Computed values

tetragonal SrMg$_2$Rh$_4$Si$_4$ (I$\bar{4}$2m, No. 121), at 5 GPa; PBEsol+DMFT; largest screened d-shell local moment in the paramagnetic phase 0.000 Bohr magnetons; maximum instantaneous local moment of a d shell 1.103 Bohr magnetons; quasiparticle mass enhancement 1.029
tetragonal Ru$_4$Co$_3$ (I4/mmm, No. 139); PET-OMat-S (machine-learned potential) (remark: without LO-TO splitting); highest phonon wavenumber at q = 0 (without LO–TO splitting) 244 1/cm
orthorhombic In$_3$BP$_4$ (Amm2, No. 38), on the lattice of Ga3BP4; DFT-PBEsol; density of states within about 0.2 eV of the Fermi energy 0.045 states/eV per atom
hexagonal Fe$_3$Sn (P6$_3$/mmc, No. 194); DFT (LDA); density of states within about 0.2 eV of the Fermi energy 0.829 states/eV per atom; spin polarization around the Fermi energy -31.50 %; maximum atom-resolved spin moment 2.082 Bohr magnetons; vs experimental value: ordered moment = 2.27 μB (D0_19, for Fe, 77 K)